Computed values

According to r²SCAN+rVV10, the La₂CoAg(010) surface (P2₁/m, no. 11) (8.9 Å film) has a surface energy of 0.81 J m⁻². At the HSE level, neutral In on the Ag site (site 1 of 4) in Ag₃In₂GaSe₆ (C2, no. 5) (24-atom cell, from the pure elements) shows a defect formation enthalpy ΔH_f of 1.02 eV. At the r²SCAN+D3(BJ)-ATM level, Sb replacing Se (site 4 of 4) in ordered Hf₀.₅Zr₀.₅SSe (P3m1, no. 156) (1 in 16) (remark: doubtful: the moment doesn't fit the electron count, so bands are partly filled on this k-mesh) shows a calculated ε(lowest unoccupied) − ε(highest occupied) of 0.000 eV. At the r²SCAN level, the ordered CdSn₀.₅Ge₀.₅As₂(100) surface (I4̄, no. 82) (6.0 Å film) shows a surface energy of 0.56 J m⁻². According to HSE06+D3(BJ), a sheet of MoReS4 (C2/m) (2 layers) has an electronic density of states near the Fermi level (within about 0.2 eV) of 0.146 states/eV per atom. According to BEEF-vdW, neutral Y on the Pt site in YPt₂Al₃ (P3̄m1, no. 164) (54-atom cell, from the pure elements) (remark: doubtful: it includes the strain energy of another functional's geometry) has a defect formation enthalpy ΔH_f of 3.48 eV. According to r²SCAN, neutral Ga on the Ca site in Ca₂ZnGa₇ (P4̄m2, no. 115) (30-atom cell, from the pure elements) has a defect formation enthalpy ΔH_f of 2.92 eV. At the GGA-PBEsol level, Zn replacing Ge in La₃Pt₃Ge (P1̄, no. 2) (1 in 4) shows an electronic density of states near the Fermi level (within about 0.4 eV) of 0.727 states/eV per atom. According to PET-OMAD-S (machine-learned potential), ZnIn₄P₄S (R3m, no. 160) has an enthalpy of formation of -0.29 eV per atom. At the PET-MAD-S 1.6 (machine-learned potential) level, ScPd3Au3 (R-3) shows an enthalpy of formation of -0.51 eV per atom. At the r²SCAN level, Ge replacing Ga (site 4 of 4) in ordered Ga₀.₈Al₀.₂As₀.₂Sb₀.₈ (R3m, no. 160) (25% Ge) shows a unit cell dimension a of 4.358 Å, a unit-cell edge length c of 51.92 Å, a mean dopant–neighbour distance over the 4 closest atoms of 2.670 Å and a per-atom volume change ΔV/V_0 of 2.523 %. At the HSE level, the Ca₂ZnNAs(010) surface (P2₁/m, no. 11) (7.6 Å film) shows a calculated smallest direct gap of 1.679 eV. According to vdW-DF2, neutral Zn on the Sn site (site 2 of 2) in ordered Cd₁.₅Zn₀.₅SnO₄ (Pm, no. 6) (28-atom cell, from the pure elements) (remark: doubtful: it includes the strain energy of another functional's geometry) has a defect formation enthalpy ΔH_f of 3.10 eV. At the DFT-LDA level, the CrSi₂(010) surface (Fddd, no. 70) (9.5 Å film) shows a net magnetic moment μ of 0.23 μB/atom. According to DFT-LDA, the (100) surface of Ir3Zn7 (C2/m) (13.3 Å film) (remark: doubtful: it includes the strain energy of another functional's geometry) has a surface energy of 2.72 J m⁻². At the HSEsol level, the (110) surface of TaRhAl2 (P4/mmm) (16.5 Å film) shows an electronic density of states near the Fermi level (within about 0.2 eV) of 0.328 states/eV per atom.